SrTiO₃ in the amorphous state, reaction Ti-O + H2 → Ti-H + H-O of one molecule with one Ti-O bond, for cleavage of an individual 1.98 Å Ti–O bond chosen for a low-lying transition state, target Ti bearing 5 O, departing O shared by 3 Ti and 1 Sr at 96°, 107° and 156° to that bond; r²SCAN+rVV10 (remark: a learned potential made the glass; other bonds change too; reducing the cations instead may be far more favourable; the attacked bond doesn't fully break); zero-point energy correction to the transition-state energy relative to the free gas and the empty glass: 0.11 eV; ΔZPE of reaction (vs. free molecule + bare glass): 0.21 eV
Zr₂Al₂O₇ in the amorphous state, reaction Zr-O + NH3 → Zr-NH2 + H-O of one molecule with one Zr-O bond, at a single 2.03 Å bond chosen to give a low transition state and a low product, with the attacked Zr bonded to 7 O and the departing O bonded to 1 Al and 2 Zr at 104° and 129° to the bond; r²SCAN+rVV10 (remark: a learned potential made the glass; other bonds change too; the attacked bond doesn't fully break); zero-point energy correction to the transition-state energy relative to the free gas and the empty glass: 0.05 eV; ΔZPE of reaction (vs. free molecule + bare glass): 0.13 eV
WO₃ in the amorphous state, reaction W-O + HCl → W-Cl + H-O of one molecule with one W-O bond, representative scissile bond of 1.81 Å, attacked W center 4-fold coordinated by O, departing O 2-fold by W with a bond angle of 124°; r²SCAN+rVV10 (remark: a learned potential made the glass; its cells are open ones, with large voids; the attacked bond doesn't fully break); zero-point energy correction to the transition-state energy relative to the free gas and the empty glass: 0.00 eV; ΔZPE of reaction (vs. free molecule + bare glass): 0.15 eV
hydroxylated α-cristobalite SiO₂(101) with 4.9 single silanols per nm², reaction O-Y(MeCp)2* + O3 → O-Y(MeCp)(MeCpO3)* (oxidant's insertion; following O-H* + Y(MeCp)3 → O-Y(MeCp)2* + MeCpH; the grafted Y is bonded to one O and one OH of the surface), in-plane supercell area 1.63 nm²; r²SCAN+rVV10; zero-point vibrational contribution to the energy of the activated complex, relative to the separated reactants: 0.06 eV; zero-point energy correction to the reaction energy from the separated reactants to the product: 0.13 eV
amorphous SiOCN with 11% H (modelled as Si40O40N18C10H14), reaction Si-C + HBr → Si-Br + H-C of one molecule with one Si-C bond, at one 1.86 Å bond picked as typical, with the attacked Si bonded to 2 O, 1 N and 1 C, and the leaving C to 2 H and 2 Si at angles of 109°, 110° and 112° to the bond; r²SCAN+rVV10 (remark: the glass is a bond-switching model; the highest of 2 saddles; a higher saddle may lie on the way); zero-point energy correction to the transition-state energy relative to the free gas and the empty glass: 0.00 eV
hydroxylated ZrO₂ (monoclinic) (1̄11), 4.5 bridging OH/nm^2, reaction O-Zr(C5H5)(NMe2)2* + O3 → O-Zr(C5H5)(NMe2)(NMeCH2-OOOH)* (oxidant's insertion; following O-H* + ZrCp(NMe2)3 → O-Zr(C5H5)(NMe2)2* + HNMe2; the grafted Zr is bonded to two O of the surface), in-plane supercell area 1.33 nm²; r²SCAN+rVV10 (remark: other bonds change too); zero-point vibrational contribution to the energy of the activated complex, relative to the separated reactants: -0.10 eV; zero-point energy correction to the reaction energy from the separated reactants to the product: 0.12 eV